First-principles data

3C-SiC, Fe$_{Si}$ center, spin-polarized, total moment 4 μB at charge state 0 and 5 μB at charge state -1; DFT-r2SCAN (remark: such values missed their lab check); Franck–Condon energy E$_{FC}$ in final charge state 0, from the ground-state geometry of initial charge state -1: 0.26 eV; Huang–Rhys factor S for relaxation in charge state 0 from the geometry of charge state -1: 4.0; effective harmonic phonon energy of the q = 0 potential energy curve in the 0/-1 configuration coordinate diagram: 55 meV; Franck–Condon energy E$_{FC}$ in final charge state -1, from the ground-state geometry of initial charge state 0: 0.30 eV; Huang–Rhys factor S for relaxation in charge state -1 from the geometry of charge state 0: 4.3; effective harmonic phonon energy of the q = -1 potential energy curve in the 0/-1 configuration coordinate diagram: 60 meV
diamond cubic Si (Fd-3m), In on Si's site next to S on Si's site, net spin 0 μB at charge +1 and 1 μB at charge 0; DFT-HSE06 (remark: such values missed their lab check); Franck–Condon energy E$_{FC}$ in final charge state +1, from the ground-state geometry of initial charge state 0: 0.05 eV; Huang–Rhys factor S for relaxation in charge state +1 from the geometry of charge state 0: 2.7; effective harmonic phonon energy of the q = +1 potential energy curve in the +1/0 configuration coordinate diagram: 18 meV; Franck–Condon energy E$_{FC}$ in final charge state 0, from the ground-state geometry of initial charge state +1: 0.04 eV; Huang–Rhys factor S for relaxation in charge state 0 from the geometry of charge state +1: 2.5; effective harmonic phonon energy of the q = 0 potential energy curve in the +1/0 configuration coordinate diagram: 17 meV
HfO$_{2}$ (Pca2$_{1}$), In$_{Hf}$ center, spin-polarized, total moment 2 μB at charge state +1 and 1 μB at charge state 0; DFT-r2SCAN (remark: the same atoms are lower as another defect; one charge would lose its carrier to a band; from an extrapolated curve; such values missed their lab check); Franck–Condon energy E$_{FC}$ in final charge state +1, from the ground-state geometry of initial charge state 0: 0.57 eV; Huang–Rhys factor S for relaxation in charge state +1 from the geometry of charge state 0: 17
AlN, V$_{Al}$-C$_{N}$, total magnetization (μB): 0 for q = 0, 1 for q = -1, metastable minimum for q = -1; DFT-r2SCAN (remark: it has rearranged away from the named sites; one charge is never the lowest (negative U); the same atoms are lower as another defect; such values missed their lab check); Franck–Condon energy E$_{FC}$ in final charge state 0, from the ground-state geometry of initial charge state -1: 0.91 eV; Huang–Rhys factor S for relaxation in charge state 0 from the geometry of charge state -1: 12; effective harmonic phonon energy of the q = 0 potential energy curve in the 0/-1 configuration coordinate diagram: 70 meV; Franck–Condon energy E$_{FC}$ in final charge state -1, from the ground-state geometry of initial charge state 0: 0.87 eV; Huang–Rhys factor S for relaxation in charge state -1 from the geometry of charge state 0: 12; effective harmonic phonon energy of the q = -1 potential energy curve in the 0/-1 configuration coordinate diagram: 67 meV